DFT results

Ca3Al2Si3O12 garnet
functional: DFT-HSE06
calculated VBM–CBM gap: 7.07 eV

orthorhombic YWC2 (Pnma), (1 0 1)-oriented surface
functional: DFT-r2SCAN
workfunction: 2.70 eV

monoclinic BaGeN2 (C2/c)
functional: DFT-HSE06
calculated VBM–CBM gap: 2.68 eV

Sn3O4 (P21/c)
functional: DFT-r2SCAN
volume per atom: 16.4 Å³ per atom

trigonal In3W4Se11 (P321)
functional: vdW-DF3-opt2
volume per atom: 23.8 Å³ per atom

cubic Fe3Pd (Fm-3m), (1 1 0)-oriented surface
functional: RPA, on RPBE's structures
ΔE_H* (RPA): -0.39 eV

rhombohedral TaNb2AuC2S (R3m)
functional: DFT-r2SCAN
mean linear thermal expansion coefficient at 300 K within the full quasi-harmonic approximation (r2SCAN): 8.2 ppm/K
fraction of the positive contribution to thermal expansion canceled by modes with negative Grüneisen parameters at 300 K (r2SCAN): 0.00 %
lowest linear thermal expansion coefficient in any direction at 300 K (r2SCAN): 5.9 ppm/K
largest principal thermal expansion coefficient at 300 K calculated with r2SCAN: 8.7 ppm/K

rhombohedral Th2CN (R-3m), (10-14)-oriented surface
functional: DFT-r2SCAN
remark: on (10−14), next to Th
DFT-r2SCAN reaction barrier for H2 dissociation starting from the free molecule and clean surface: 0.03 eV
r2SCAN H2* dissociation barrier: 0.19 eV
E_TS(H2 dissociation, r²SCAN): 0.03 eV

hexagonal Zr5RuSb3 (P63/mcm)
functional: DFT-r2SCAN
magnetic moment: 0.00 μB/atom

Mg2Pt2Ru3IrO16 (Imm2)
functional: DFT-r2SCAN
heat of formation: -1.25 eV per atom

monoclinic Sr11CaGdBi11Cu12S36 (Pm), (1 1 -1)-oriented surface
functional: DFT-r2SCAN
γ_surf: 0.53 J/m^2

Zn4Te3Se (P-43m)
functional: DFT-HSE06
calculated E_g (direct): 2.09 eV

monoclinic LiHTeO4 (Pc), (0 0 1)-oriented surface
functional: r2SCAN+rVV10
γ_surf: 0.86 J/m^2

orthorhombic indium monoselenide (Pnnm)
functional: the study of doping limits (r2SCAN+rVV10, against HSE06's band edges)
p-type Fermi-level pinning energy above the valence-band maximum: -0.16 eV
n-type Fermi-level pinning position below the conduction band edge: -0.48 eV

tetragonal BiMgTaO6 (P42nm), (1 1 0)-oriented surface
functional: r2SCAN+rVV10
semilocal IP: 7.91 eV
χ (semilocal DFT): 6.30 eV

NaLiHfZr3N6 (P3112), (2-1-14) surface
functional: DFT-r2SCAN
ionization potential: 4.09 eV

C49 titanium disilicide, (0 2 1)-oriented surface
functional: DFT-PBEsol
workfunction: 4.80 eV
measured: TiSi2 (Fddd): work function = 3.95 eV

triclinic Ag4Co3ReTe16 (P-1), (0 1 -1)-oriented surface, slab: large
functional: BEEF-vdW, on RPBE's structures
H adsorption energy (BEEF-vdW): -0.10 eV
Cl adsorption energy (BEEF-vdW): -0.80 eV
ΔE_H* − ΔE_Cl* from BEEF-vdW: 0.70 eV

tetragonal MnFeCr10N12 (P4mm)
functional: DFT-r2SCAN
heat of formation: -0.74 eV per atom

monoclinic Na2TiN2 (C2/c)
functional: DFT-r2SCAN
crystallographic density D_x: 2.77 g/cm^3
formation energy with respect to competing phases: 16 meV atom⁻¹
E_coh: 4.19 eV per atom

AgMgBeAlTe4 (I-4)
functional: a search for surface states (r2SCAN+rVV10)
calculated in-gap extent of unoccupied surface states below the bulk CBM: 0.46 eV
calculated extension of filled surface states into the gap from the valence band edge: 0.09 eV
calculated total extent of surface states into the band gap: 0.55 eV

Ba23SnN8F24 (Cm)
functional: r2SCANh
calculated VBM–CBM gap: 2.07 eV

orthorhombic CdPt3O6 (Cmmm)
functional: DFT-r2SCAN
magnetic moment: 0.00 μB/atom

monoclinic Os2Ga5Si (C2/m), non-spin-polarized
functional: DFT-r2SCAN
crystallographic density D_x: 8.87 g/cm^3
E_coh: 4.38 eV per atom
density of states at the Fermi energy: 0.476 per eV per atom